According to ωB97M-V without VV10//ωB97X-D3(BJ), gaseous Hf(NMe2)3(SMe) (name: tris(dimethylamido)(methanethiolato)hafnium) has a dipole moment of 2.33 D.
According to HSE06 on r2SCAN geometries, a Ga atom (neighbours O at 1.85, 1.87, 2.11 and 2.16 Å; H at 1.60 Å; nearest metal Ga at 3.30 Å; 1.6 Å from the defect) at an O vacancy holding one H (charge +1; as H on metal; the missing O was bonded to 2 In and 2 Ga; nearest metals Ga at 1.9 Å, Ga at 2.4 Å, In at 2.4 Å, In at 2.8 Å and In at 3.4 Å) in a-In–Ga–Zn–O with cation ratio In:Ga:Zn = 2:3:1 (remark: such values missed their lab check; a learned potential made the glass) has a quadrupole coupling C_Q of ⁷¹Ga of -27.1 MHz and a field-gradient asymmetry η of 0.82.
At the harmonic transition-state theory on optB88-vdW//rev-vdW-DF2 level, the reaction AlH3(N(CH3)3)* → AlH2(N(CH3)3)* + H* on Al-terminated RuAl(100) precovered with 13.0 F per nm² (surface cell area 1.07 nm²) (remark: the same calculation in rev-vdW-DF2 missed its lab check on clean surfaces' barriers; the surface itself rearranges; the layer rearranges into a higher form than its reference, and a lower one may exist; no saddle, as the path falls straight to the products; may be too fast, as any rise to the separated fragments isn't counted) shows a log10 of the reaction probability per collision from the gas (300 °C, if the layer doesn't block it) of 0.0.
According to HSE06 (relaxed in HSE06), the F dopant at the O site of amorphous In-Ga-O with cation ratio In:Ga = 3:1 (where the host O had one 1.95 Å bond to Ga and three bonds to In of 2.14, 2.26 and 2.45 Å) (remark: a learned potential made the glass; not checked against measurements; one site in one model; includes a lasting rearrangement of the glass) has a Fermi level, counted upwards from the conduction band minimum, at which the ion takes two electrons and parts into a neutral O vacancy and a distant ion (charge +1) of 0.92 eV.